Calculated properties

crystal, symmetry, method, static relative permittivity
ScBiV2O8, I-4m2, DFT (PBEsol), 23.4